First-principles data

rhombohedral Ag2SiTeO6 (R3), Si-site Bi (Bi_{Si}), site fraction 1/4; DFT-LDA; substitution energy E_sub 5.89 eV
ThCr2Si2-type BaPd2As2, Ba-site Sr (Sr_{Ba}), site fraction 1/5; r²SCAN; substitution energy E_sub -0.02 eV
trigonal Sn2GeSeTe2 (P3m1), Te-site As (As_{Te}) (6-fold site), site fraction 1/8; GGA-PBEsol; substitution energy E_sub 0.48 eV
HfTa3C4 (R-3m), B substituting for C (next to 2 Hf and 4 Ta), under +3% of biaxial strain in the (111) plane, 1 in 16; PET-OMat-S (machine-learned potential); substitution energy E_sub 0.15 eV
W3MoSe8 (P-6m2), Cr substituting for W (site 2 of 2), 1 in 9; rev-vdW-DF2 (remark: doubtful); substitution energy E_sub 0.33 eV
Ga4Te2SeS (P3m1), Sn substituting for Ga (site 4 of 4), 1 in 16; SevenNet-l3i5+D3(BJ) (machine-learned potential); substitution energy E_sub 0.48 eV
AuBr, S substituting for Br in a sheet, 1 in 18; r²SCAN+D3(BJ)-ATM (remark: doubtful: it includes the strain energy of another functional's geometry); substitution energy E_sub 1.14 eV
GaSe, Zn substituting for Ga in a sheet, 1 in 18; DFT-LDA (remark: doubtful: it includes the strain energy of another functional's geometry); substitution energy E_sub 0.94 eV
TiNiSi2 (Pmmm), Fe substituting for Ni, 1 in 8; PET-OMat-S (machine-learned potential); substitution energy E_sub 0.48 eV
NiMn (P4/mmm), Cu substituting for Ni, 1 in 18; r²SCAN+rVV10 (remark: doubtful: it includes the strain energy of another functional's geometry); substitution energy E_sub 0.11 eV
trigonal HfZrTiSe6 (P3m1), Zr-site Nb (Nb_{Zr}), site fraction 1/4; rev-vdW-DF2 (remark: doubtful: it includes the strain energy of another functional's geometry); substitution energy E_sub 1.76 eV
MgTa2O6 (Pmn21), P substituting for O (site 4 of 4), 1 in 24; WC (remark: doubtful: it includes the strain energy of another functional's geometry); substitution energy E_sub 7.08 eV
Pb5S2Se3 (C2/m), Bi substituting for Pb (next to 3 S and 3 Se), 1 in 15; GGA-PBE; substitution energy E_sub 0.93 eV
trigonal Se (selenium) (P3_121), Bi at a substitutional site (Bi_{Se}), site fraction 1/27; revPBE+D3(BJ) (remark: doubtful: it includes the strain energy of another functional's geometry); substitution energy E_sub -0.02 eV
tetragonal Ga2NP (P-4m2), N-site S (S_{N}), site fraction 1/8; PBE+D3 (remark: doubtful: it includes the strain energy of another functional's geometry); substitution energy E_sub -1.03 eV
zinc-blende cadmium selenide, Se-site Te (Te_{Se}), site fraction 1/16; PET-MAD-S 1.6+D3(BJ) (machine-learned potential); substitution energy E_sub 0.48 eV
fluorite-type SrCl2 (Fm-3m), Br substituting for Cl, 1 in 16; GGA-PBE; substitution energy E_sub 0.52 eV
monoclinic ordered InP0.2As0.8 (Cm), In-site Sn (Sn_{In}) (site 2 of 5), site fraction 1/15; PET-OMAD-S+D3(BJ) (machine-learned potential); substitution energy E_sub 0.32 eV
WMoO6 (Cmcm), Ta substituting for W, 1 in 4; PET-MAD-S 1.6 (machine-learned potential); substitution energy E_sub -0.84 eV
HfZrO4 (P-4m2), Cu substituting for Zr, 1 in 4; GGA-PBE; substitution energy E_sub 11.68 eV
chalcopyrite silver gallium diselenide (I-42d), Se-site S (S_{Se}), site fraction 1/16; r²SCAN (remark: doubtful: it includes the strain energy of another functional's geometry); substitution energy E_sub -0.16 eV
rhombohedral ordered Sn0.1Ge0.1Si0.8 (R3m), Sn-site Bi (Bi_{Sn}), site fraction 1/4; PET-OMat-S (machine-learned potential); substitution energy E_sub 1.04 eV
Ti6Pt7Al16 (Fm-3m), Sn substituting for Al (12-fold site), 1 in 16; PET-OMat-S (machine-learned potential); substitution energy E_sub 1.58 eV
Cd2MnS3 (P3m1), Cl substituting for S (next to 3 Cd and 1 Mn), 1 in 12; GGA-PBEsol (remark: not the ground state; doubtful: it includes the strain energy of another functional's geometry); substitution energy E_sub 0.66 eV